Calculated properties

rearranged form of amorphous SiO2 with F, one impact of a neutral 5 eV F atom, incident along the normal, on a line that passes 0.56 Å from F 1.4 Å below the top and 0.92 Å from Si 2.3 Å below the top, slab at 0 K, at the moment of the greatest force on the projectile / RPBE on r2SCAN geometries (remark: not checked against measurements; one trajectory, not a mean; a learned potential made the glass) / potential energy change ΔE_pot from the resting slab and far-off projectile 2.40 eV